DFT results

Calculations on a surface Ga atom (bonded to 3 As, and to C of the adsorbate; 0.1 Å below the adsorbate-free surface's top heavy atom) beside the adsorbed product of the step AlMe3 → AlMe2* + Me* on clean (110) surface of GaAs (0.74 nm⁻² coverage) with r2SCAN+rVV10 (remark: the product may have lower forms) yield a shortest Ga–As bond length of 2.49 Å, a longest Ga–As bond of 2.58 Å and a Ga(surface)-C(adsorbate) bond distance of 1.97 Å.